First-principles data

Calculations on Ge4SnSe3Te2 (space group R3m, No. 160) with TM yield a hole mass (harmonic mean over directions) of 0.345 m_e.
Calculations on Cs2Ga2SeTe3 (space group C2, No. 5) with PBE0+SOC yield a volume of 38.6 Å³/atom.
Calculations on Mg2PbSnTe4 (space group Pmm2) with r²SCAN+rVV10 yield a calculated band gap of 0.56 eV.
With sX-LDA, we obtain for Al3B4N7 (space group R3m, No. 160) a calculated smallest direct gap of 5.175 eV.